Ge7SeTe6 (R3, no. 146), neutral V(Ge) (site 3 of 3), 28-atom simulation cell by r2SCAN meta-GGA -> average outward breathing displacement of the defect's nearest neighbours 0.035 angstrom, maximum host-atom displacement 0.288 angstrom
OsFeNi6 (C2/m, no. 12) by DFT (PBE) -> near-Fermi-level density of states (DOS, window half-width ≈ 0.4 eV) 1.246 states/eV per atom, spin polarization near the Fermi level -14.77 %, highest spin magnetic moment among all atomic sites 2.915 μB
HfZrO4 (Pmmn), (100) surface, 3.6 Å film by DFT (PBEsol) -> computed minimum vertical band gap 3.727 eV
Fe2CoNi5 (Pmmm) by r2SCAN meta-GGA -> near-Fermi-level density of states (DOS, window half-width ≈ 0.4 eV) 0.478 states/eV per atom, spin polarization near the Fermi level -47.10 %, highest spin magnetic moment among all atomic sites 3.086 μB
Ta4AsP3 (C2, no. 5) by PET-OMat-S (machine-learned potential) -> polycrystalline shear modulus in the Voigt-Reuss-Hill approximation 109.8 GPa, VRH Young's modulus 279.1 GPa, highest Γ-point phonon frequency of the simulation cell 397.9 cm-1, enthalpy of mixing ΔH_mix from the I41md end members TaAs and TaP 12.01 meV atom⁻¹, Poisson's ratio from the Hill-averaged bulk and shear moduli 0.271, longitudinal wave speed cL in a polycrystal 5.553 km/s
RuNi (R-3m), (10-10) surface, 4.5 Å film by DFT (PBEsol) -> mean nearest-neighbor separation 2.436 angstrom, height difference between the highest and lowest nuclei in the film 3.438 angstrom, shortest interatomic distance 2.364 angstrom
ScAl3O6 (Cm) by SCAN (remark: doubtful) -> me* 1.66 mₑ
B2NP (P3m1), (11-20) surface, 5.8 Å film by DFT (PBEsol) -> surface energy per unit area -0.16 J m-2
AgCrSTe (Cm, no. 8) by DFT (PBEsol) -> mean atomic volume 21.3 Å3/atom
Si2GeN4 (P21/m), neutral Si-on-Ge antisite, 42-atom cell, from the pure elements by DFT-LDA (remark: doubtful: it includes the strain energy of another functional's geometry) -> defect formation enthalpy ΔHf -2.22 eV
GaAlPAs (R3m, no. 160), neutral P(i), 28-atom simulation cell by optB86b-vdW -> net spin magnetisation per cell 0.901 μB, highest spin magnetic moment among all atomic sites 0.162 μB
ZnS (Cm, no. 8), neutral V(Zn) (site 6 of 7), 42-atom simulation cell by WC (remark: doubtful: the moment doesn't fit the electron count, so bands are partly filled on this k-mesh) -> computed largest spacing between adjacent energy levels near the Fermi level 2.124 eV, computed E_LUMO − E_HOMO 0.000 eV; vs expt.: undoped ZnS (zinc blende, F-43m): band gap 3.68 eV (direct, bulk)
MgCr2O4 (I41/amd, no. 141), neutral V(O), 28-atom simulation cell by DFT (PBEsol) -> net spin magnetisation per cell 0.000 μB, highest spin magnetic moment among all atomic sites 2.786 μB
Sn3ZnO4 (P-1, no. 2) by r2SCAN meta-GGA -> formation energy per atom -1.32 eV/atom
Ga2PSb (P-4m2), neutral Ga-on-P antisite, 32-atom cell by DFT (PBE) -> computed E_LUMO − E_HOMO 0.000 eV
Ru4CoNiAl6 (Cmmm, no. 65) by DFT (PBEsol) -> unit-cell parameter a 4.115 angstrom, b-axis lattice constant 12.36 angstrom, c 5.987 angstrom
rock-salt CdS (Fm-3m), (001) surface, 8.1 Å film by DFT (PBEsol) -> surface energy per unit area 0.40 J m-2
Mo4SSeTe6, neutral Mo vacancy (next to 2 Mo, 1 S and 5 Te) in a sheet, 24-atom cell, from the pure elements by DFT (PBE) (remark: doubtful: it includes the strain energy of another functional's geometry) -> defect formation enthalpy ΔHf 1.62 eV
PbSn3O8 (Cmmm, no. 65) by HSE06@PBE -> computed energy gap 1.89 eV
Sn2Si4C5Ge (Cm, no. 8) by PET-OMat-S (machine-learned potential) -> elastic Debye temperature θD 628.1 K
2H-PbI2, two-dimensional (2D) nanosheet, 4 monolayers by PBE+D3(BJ) -> electron affinity 3.85 eV
(11-20) Cd2ZnSTe2 surface (P3m1, no. 156), t_film = 8.6 Å by DFT (PBE) (remark: doubtful: it includes the strain energy of another functional's geometry) -> surface energy per unit area 0.18 J m-2
BaSnF4 (P4/nmm, no. 129), two-dimensional (2D) nanosheet, 1 ML by PBE+D3(BJ) -> cleaving energy 0.28 J m-2
(10-10) TaN surface (P-62m, no. 189), t_film = 6.0 Å by PET-MAD-S 1.6 (machine-learned potential) -> surface energy per unit area 3.43 J m-2